First-principles data

Within MS-PBEl, O4SiTi in I-4m2 is found to have a heat of formation of -2.74 eV atom⁻¹. Within PBEsol, ordered Ga0.625In0.375Sb in P3m1 is found to have a heat of formation of -0.07 eV atom⁻¹.